{"compound": "PtCuSn2", "space_group": "P-3m1", "system": "(10-10) surface, 14.1 Å film", "method": "RPBE", "work function [eV]": 4.15}
{"compound": "tetragonal C3 Nb2 Ta1", "space_group": "I4/mmm", "system": "(001) surface, 20.2 Å film", "method": "GGA-PBE", "work function [eV]": 3.62}
{"compound": "monoclinic Co1 Cr1 Si2", "space_group": "P2₁", "system": "(100) surface, 4.6 Å film", "method": "GGA-PBE", "work function [eV]": 4.83}
{"compound": "CoNiGeSi", "space_group": "P21", "system": "(100) surface, 13.5 Å film", "method": "GGA-PBEsol", "work function [eV]": 4.68}
{"compound": "β-molybdenum monoboride", "space_group": "Cmcm", "system": "(001) surface, 7.7 Å film", "method": "GGA-PBEsol", "work function [eV]": 4.36}
{"compound": "cementite-type Pd₃P", "system": "(010) surface, 11.1 Å film", "method": "GGA-PBE", "work function [eV]": 4.32}
{"compound": "hexagonal N2 Ta1 V1", "space_group": "P6̄m2", "system": "(112̄0) surface, 5.7 Å film", "method": "GGA-PBE", "work function [eV]": 4.21}
{"compound": "B2 IrAl", "space_group": "Pm3̄m", "system": "(110) surface, 8.5 Å film", "method": "GGA-PBE", "work function [eV]": 5.06}